Computed values

Formula & Space group & Case & Functional & Result \\
\hline
HfSnS4 (hafnium tin sulfide) & - & (110)-oriented film, approx. thickness: 8 Å, orientation: {100} (parent cubic basis) & HSE06@PBE & VBM depth below vacuum 6.7 eV \\
ordered BeIr2Ga0.5Al0.5 & R-3m & Si-on-Al substitution, 1 out of 4 & r2SCAN meta-GGA & cell length a 4.110 Å; lattice parameter c 20.16 Å; average bond length at the dopant site (8 nearest neighbors) 2.476 Å; relative change in volume per atom -0.480 % \\
TiV2WO10 (titanium vanadium tungsten oxide) & Pmn21 & - & r2SCAN meta-GGA & mass density 3.769 g/cm^3; mean nearest-neighbour distance 1.735 Å; cell length a 5.457 Å; lattice constant b 11.73 Å; lattice parameter c 6.792 Å; mean nearest-neighbour (NN) distance of titanium for a coordination number of 4 1.805 Å \\
Al & - & - & DFT (PBEsol) & near-Fermi-level density of states (DOS, window half-width ≈ 0.2 eV) 0.384 states/eV per atom; ⟨v_F⟩ 14.92 10⁵ m/s \\